Compound & Theory & Remark & Thermochemical onset at 0 K [eV] \\
\hline
gas-phase dissociative ionization e⁻ + SiH2(OEt) → SiH(OEt) + H⁺ + 2 e⁻ & B2GP-PLYP-D3(BJ)//ωB97X-D3(BJ) & not checked against measurements & 15.89 \\
free-electron attachment to gas-phase Al(SiH3) producing the atomic aluminum anion and neutral SiH3 & CCSD(T)//ωB97X-D3(BJ) & not checked against measurements & 1.99 \\
dissociative electron attachment to gas-phase CoCl2(PH3) producing CoCl2⁻ and PH3 & ωB97M-V//ωB97X-D3(BJ) & not checked against measurements & -1.90 \\
gas-phase ion-pair formation e⁻ + RuCp2 → RuCp⁺ + Cp⁻ + e⁻ & ωB97M-V//ωB97X-D3(BJ) & not checked against measurements & 9.81 \\